Q: What does DFT-r2SCAN give for Pt3B2 (space group R-3c, no. 167) (NSP calculation)?
A: The heat of formation is -0.25 eV per atom.

Q: What does DFT-HSE06 give for CdIn2I4 (space group I-42m)?
A: The calculated minimum direct band gap is 1.14 eV.

Task: estimate the r2SCAN, from the optical spectrum result for Hf2Te3I (space group P3m1, no. 156).
Answer: plasma frequency of the conduction electrons 3.02 eV

Task: estimate the DFT-HSE06 result for Li4SrP2 (space group R-3m).
Answer: calculated minimum direct band gap 2.49 eV

Task: estimate the DFT-r2SCAN result for Ir4ZnB3 (space group Pmmm, no. 47).
Answer: heat of formation -0.30 eV per atom

Q: What does DFT-r2SCAN give for KCdAs (space group P4/nmm, no. 129)?
A: The magnetization M is 0.00 μB per atom.

Task: estimate the r2SCAN+rVV10 result for double perovskite Ba2YSbO6.
Answer: heat of formation -3.03 eV per atom

Task: estimate the AMSET in r2SCAN with spin-orbit coupling result for Zn2GeS4 (space group I-4, no. 82) (temperature: 300, carriers: holes, doping: 19).
Answer: AMSET-predicted Seebeck coefficient α at n_h = 10¹⁹ cm⁻³ and T = 300 K 387 μV K⁻¹

Q: What does r2SCAN with spin-orbit coupling give for KNa2Sb (space group Fm-3m)?
A: The spin splitting at the bottom of the conduction band with the r2SCAN meta-GGA is 0.000 meV, the r2SCAN spin splitting at the valence band maximum is 0.000 meV, the r2SCAN valence-band split-off energy is 0.537 eV, the r2SCAN k-linear spin-splitting coefficient at the CBM is 0.00 eV Å and the linear-in-k spin-splitting parameter of the valence band edge from r²SCAN is 0.00 eV Å.

Q: What does r2SCAN with independent particles and vdW-DF-cx's gap, at long wavelengths give for BaCdTe2 (space group Cmc21)?
A: The static birefringence Δn (IPA) is 0.091 and the long-wavelength refractive index (IPA) is 2.92.

Task: estimate the DFT-r2SCAN result for ReZn (space group P-3m1, no. 164).
Answer: cell volume per atom 14.4 Å³ per atom

Q: What does DFT-HSE06 give for Bi(C2O4)(OH) (space group Pnma, no. 62) (remark: without LO-TO splitting)?
A: The highest-frequency Γ mode without LO–TO splitting is 3742 cm-1.

Task: estimate the DFT-PBEsol result for LuScPd2 (space group Fm-3m, no. 225) (wavelength: 633, thickness: 10).
Answer: average 700–1350 nm optical absorption per particle volume for a small spherical nanoparticle in water 6.5 μm² per μm³ and average interband ε_2 from 800 to 2500 nm 10.5

Task: estimate the a calculation of effective masses (r2SCAN on HSE06's structure, without spin-orbit coupling) result for Cu2ZnO2 (space group C222, no. 21).
Answer: average hole effective mass 0.626 m_0, conduction-band density of states effective mass 1.165 m_0, minimum directional electron effective mass 0.40 m_0, heaviest principal electron mass 2.177 m_0, interband spacing to the next-higher band at the electron band edge 1.56 eV and valence-band DOS effective mass 0.86 m_0

Q: What does r2SCAN+rVV10 give for Li3Sn2Cl7 (space group P1, no. 1)?
A: The heat of formation is -1.65 eV per atom.

Q: What does DFT-r2SCAN give for double perovskite Sr2ZnMoO6 (space group I4/m, no. 87)?
A: The static dielectric constant ε_0 is 34.5.